- Zr₂Ni (I4/mcm), (101)-oriented surface, 10.0 Å thick film: PBEsol nearest-neighbor distance averaged over all atoms 2.608 angstrom, z_max − z_min of the slab's atomic positions 8.560 angstrom, shortest interatomic distance 2.525 angstrom
- W3Mo2 (Fmmm), (010) surface, 8.9 Å film: r²SCAN nearest-neighbor distance averaged over all atoms 2.672 angstrom, z_max − z_min of the slab's atomic positions 6.583 angstrom, shortest interatomic distance 2.665 angstrom
- Ti₃VCN (Imm2), (100)-oriented surface, 8.1 Å thick film: PBE nearest-neighbor distance averaged over all atoms 2.008 angstrom, z_max − z_min of the slab's atomic positions 6.396 angstrom, shortest interatomic distance 1.923 angstrom
- LaLuO3 (Pnma), (001) surface, 8.7 Å film: PBEsol nearest-neighbor distance averaged over all atoms 2.192 angstrom, z_max − z_min of the slab's atomic positions 7.315 angstrom, shortest interatomic distance 2.068 angstrom
- rock-salt NaBr (Fm-3m), (001) surface, 12.1 Å film: PBE nearest-neighbor distance averaged over all atoms 2.979 angstrom, z_max − z_min of the slab's atomic positions 9.172 angstrom, shortest interatomic distance 2.945 angstrom
- MgZn₄SSe₄ (R3m), (11-20)-oriented surface, 4.0 Å thick film: PBEsol nearest-neighbor distance averaged over all atoms 2.344 angstrom, z_max − z_min of the slab's atomic positions 2.778 angstrom, shortest interatomic distance 2.241 angstrom
- half-Heusler ZrPtSn, (110)-oriented surface, 11.3 Å thick film: r²SCAN nearest-neighbor distance averaged over all atoms 2.698 angstrom, z_max − z_min of the slab's atomic positions 9.437 angstrom, shortest interatomic distance 2.597 angstrom
- 12R-PbI₂ (R-3m), 2D sheet, 1 layer thick: PBE+D3(BJ) nearest-neighbor distance averaged over all atoms 3.243 angstrom, vertical distance between the top and bottom atoms 3.834 angstrom, lattice parameter a 4.531 angstrom